| Crystal | System | Method | Remark | Harmonic frequency ω [1/cm] |
|---|---|---|---|---|
| GaN | Ga–P complex (Gaᵢ–P_{N}), charge +1, C1 symmetry, local vibrational mode: the 2nd highest of 4 found about its light atoms, in a phonon gap | r2SCAN meta-GGA | its lab check passed, but had no case like this | 422 |